hybrid DFT (HSE06) gives CdZnPbO4 in Imma a calculated smallest direct gap of 1.207 eV. hybrid DFT (HSE06) gives indium aluminum nitride (In$_{2}$AlN$_{3}$) in P6$_{3}$mc, No. 186 a calculated smallest direct gap of 1.526 eV.